Task: estimate the r2SCAN+rVV10//rev-vdW-DF2 result for the reaction SiCl2F2* → SiCl2F* + F* on Si-terminated HfSi(210) (axes b < c < a) (remark: the same calculation in rev-vdW-DF2 missed its lab check; DFT didn't follow the whole path).
Answer: activation barrier from the adsorbed reactant 0.33 eV and energy of the transition state relative to the gas-phase reactant -0.28 eV

Q: What does r2SCAN+rVV10 give for CHF3 on clean Pt(111) (coverage 0.94 per nm², intact) (remark: this method missed its lab check)?
A: The adsorption energy (negative if bound) is -0.30 eV.